Simulation summary

HgAl2GeAs4 [I-42m, no. 121]
functional: r2SCAN+rVV10
crystal density: 5.49 g/cm³
energy above the convex hull of competing phases: 37 meV per atom
cohesive energy E_c: 3.36 eV per atom

Rb3Sb2Br9 [P-3c1, no. 165]
functional: r2SCAN+rVV10
net magnetic moment μ: 0.00 μB/atom

YMg4Al7C8 [P3m1, no. 156]
functional: HSE06
net magnetic moment μ: 0.00 μB/atom

NF3 [P-3]
functional: the Bethe-Salpeter equation for an X-ray absorption spectrum (on r2SCAN's bands)
BSE absorption cross-section at the first F K-edge peak: 4.80 Mb

Dy2IrAg [Fm-3m], (331) surface
functional: r²SCAN
vacuum work function: 3.34 eV

Ag7Co7Au6Rh6O26 [R-3, no. 148], temperature: 300, grain: 50
functional: r2SCAN+U
r2SCAN+U Boltzmann-transport lattice thermal conductivity κ_l along the highest-κ direction at 300 K: 21.64 W/m·K
orientation-averaged κ_ph at 300 K with all elements monoisotopic (Boltzmann transport, r2SCAN with a Hubbard U correction): 20.19 W/m·K
Γ_4ph/Γ_total of heat-carrying phonons at 300 K (r2SCAN+U, BTE): 13.7 %
phonon mean free path at 50% cumulative lattice thermal conductivity at 300 K (BTE, r2SCAN+U): 71.4 nm
r2SCAN+U phonon thermal conductivity in the a direction at 300 K from Boltzmann transport theory: 21.64 W/m·K
b-axis κ_L at 300 K from the phonon BTE with r2SCAN+U: 21.64 W/m·K

NaSrLaZn3O6 [P2_12_12_1, no. 19]
functional: r²SCAN
average volume per atom: 13.3 Å³/atom

Sb2O(SO4)2 [C2/c], (100) surface
functional: r²SCAN
specific surface energy: 0.18 J m⁻²

Cu3Ta7O19 [P6_3/m, no. 176]
functional: r2SCAN+U
net magnetic moment μ: 0.00 μB/atom

V3GeC2 [P63/mmc]
functional: r²SCAN
net magnetic moment μ: 0.00 μB/atom

K2Ba3Ta2W2O15 [P-3m1], temperature: 300
functional: Boltzmann equation in the hybrid HSE06
mean phonon thermal conductivity at 300 K from Boltzmann transport with the HSE06 hybrid functional: 1.93 W/m·K
phonon thermal conductivity κ_ph in the direction where it is lowest, from the Boltzmann equation with HSE06 at 300 K: 0.74 W/m·K
ratio of κ_L along the most conductive direction to that along the least conductive at 300 K (Boltzmann transport, HSE06): 3.43
average phonon broadening relative to mode frequency at 300 K from the BTE with the HSE06 hybrid functional: 2.91 %
relative coherence contribution to the lattice thermal conductivity at 300 K (BTE, HSE06): 22.70 %

AcN [Fm-3m, no. 225], (100) facet
functional: r²SCAN
valence band maximum below the vacuum level: 2.63 eV

Ba3Pb2Si3O11 [P-6, no. 174]
functional: r²SCAN
ΔE_f: -2.80 eV per atom

Cr4Al [R-3m, no. 166], (20-25) facet
functional: r²SCAN
specific surface energy: 2.28 J m⁻²

Ga3SiCN3 [Pm]
functional: r²SCAN
crystal density: 5.48 g/cm³
energy above the convex hull of competing phases: 52 meV per atom
cohesive energy E_c: 4.99 eV per atom

In4GeTe5 [I4/m], (001) surface
functional: r2SCAN+rVV10
vacuum work function: 4.50 eV

MgHfH4 [R-3m]
functional: r²SCAN
crystal density: 6.64 g/cm³
energy above the convex hull of competing phases: -5 meV per atom
cohesive energy E_c: 3.32 eV per atom
DOS at the Fermi level: 0.08 per eV per atom

Si(SO4)2 [P-3, no. 147]
functional: optB86b-vdW
crystal density: 2.90 g/cm³
energy above the convex hull of competing phases: -18 meV per atom

NiSiO3 [R-3]
functional: HSE06, on the structure from r2SCAN+U, of the electrons alone, at long wavelengths
double refraction: 0.056
index of refraction (n): 1.920

NaSr2Ge2 [P4/mbm, no. 127]
functional: r²SCAN
crystal density: 3.80 g/cm³
energy above the convex hull of competing phases: 65 meV per atom
cohesive energy E_c: 3.00 eV per atom
DOS at the Fermi level: 0.34 per eV per atom

GeSi2O6 [P2_12_12_1, no. 19]
functional: HSE06
theoretical smallest valence-to-conduction band separation at the same k-point: 6.38 eV

NaInS2 [R-3m, no. 166]
functional: r²SCAN
static relative permittivity: 13.7

NbN [P-62m, no. 189]
functional: r²SCAN
net magnetic moment μ: 0.00 μB/atom

TlInSeS [R3m, no. 160], temperature: 300
functional: r2SCAN+rVV10
κ_L,c(300 K) from DFT (r2SCAN) + phonon BTE: 0.85 W/m·K

KHg2AlTe4 [C2221]
functional: HSE06
theoretical bandgap energy: 0.99 eV

TiCu2 [P6/mmm, no. 191]
functional: optB86b-vdW
net magnetic moment μ: 0.00 μB/atom

K2Ba2FeNb3O12 [R3m, no. 160]
functional: r2SCAN+U
shear modulus μ: 86 GPa
E: 217 GPa

Bi2MoO6 [Aea2, no. 41]
functional: AMSET (on r2SCAN's bands)
μ_n (photodiode): 3.9 cm² V⁻¹ s⁻¹
photodiode hole mobility μ_h: 2.3 cm² V⁻¹ s⁻¹

Ni(BrO3)2 [P2_1/c, no. 14], temperature: 300
functional: Boltzmann equation in the hybrid HSE06
average phonon broadening relative to mode frequency at 300 K from the BTE with the HSE06 hybrid functional: 3.20 %
relative coherence contribution to the lattice thermal conductivity at 300 K (BTE, HSE06): 11.00 %

GeSiB5 [C2, no. 5], (20-1) facet
functional: r2SCAN+rVV10
remark: may be polar
specific surface energy: 2.39 J m⁻²

W3RuP4 [Pm, no. 6]
functional: r²SCAN
crystal density: 11.25 g/cm³
energy above the convex hull of competing phases: 83 meV per atom
cohesive energy E_c: 5.86 eV per atom
DOS at the Fermi level: 0.45 per eV per atom

LiCaTiTaO6 [P42/n]
functional: r²SCAN
shear modulus μ: 119 GPa
E: 287 GPa